* Mg2CaSb2 (P-3m1, trigonal): GW (G0W0 from PBE) calculated lowest direct bandgap 2.021 eV
* MoReO6 (P4mm, tetragonal), on the lattice of WMoO6: PBEsol average nearest-neighbour interatomic distance 1.820 angstrom, mean distance between the rhenium site and the 5 closest atoms 1.854 angstrom